First-principles data

Ti3S2Se4 [P3m1], (0001) plane strained biaxially by +1%, remaining dimensions unchanged
functional: BEEF-vdW
average DOS within approximately ±0.2 eV of the Fermi level: 0.279 states/eV per atom
energy difference ΔE with respect to the unstrained lattice: 1.334 meV/atom
mean in-plane stress σ_∥ (positive = tensile): 1.154 GPa

PtTe5 [Cmmm], under 3 GPa pressure
functional: r2SCAN+rVV10
distance from Te to its farthest first-shell neighbor: 3.255 Å
relative volume change: -6.877 %

BaNi [P63/mmc]
functional: optB86b-vdW
remark: doubtful: it includes the strain energy of another functional's geometry
heat of formation: -0.04 eV per atom

MgBeSi2As4 [I-4]
functional: PET-OMAD-S (machine-learned potential)
heat of formation: -0.20 eV per atom